Crystal & Space group & Functional & Relative energy E$_{rel}$ (reference: P42/mcm structure) [meV atom⁻¹] \\
\hline
Y2O3 & Pccn & r²SCAN & -179.0 \\